Task: estimate the r2SCAN result for the (001) surface of LiCaSb in Pnma (terminated by Li over Sb).
Answer: surface energy 0.72 J m-2